Crystal	Method	Remark	Thermochemical threshold energy at 0 K [eV]
gas-phase dipolar dissociation e⁻ + W(C2H4)(CO)4 → W(CO)4⁻ + C2H4⁺ + e⁻	ωB97M-V//ωB97X-D3(BJ)	not checked against measurements	10.15